Tm5(BO3)2F9 (space group C2/c)
functional: r2SCAN meta-GGA
B/G: 2.19
longitudinal sound velocity: 5.34 km s⁻¹
shear sound velocity: 2.85 km s⁻¹
Debye sound velocity vD: 3.18 km s⁻¹
Debye temp.: 427 K
theoretical minimum κL: 1.3 W m⁻¹ K⁻¹

SrPtCuAl5 (space group Imm2)
functional: r2SCAN meta-GGA
unscreened plasma energy of the conduction electrons: 5.03 eV
lowest unscreened intraband plasma energy over electric-field directions: 4.64 eV
energy of the lowest-lying plasmon: 14.45 eV
solar absorptance αs (opaque): 39 %
visible light transmittance of a 10 nm film: 18 %
bandwidth of hyperbolic dispersion: 0.00 eV

Cs2TlSb (space group P21/m)
functional: r2SCAN+rVV10
hull distance: 23 meV atom⁻¹
cohesive energy per atom: 2.15 eV per atom
density: 5.13 g/cm3
ΔHf (incl. SOC): -0.488 eV per atom

LaAu11Al (space group C2/m)
functional: r2SCAN meta-GGA
total DOS at the Fermi energy calculated with SOC: 0.29 per eV per atom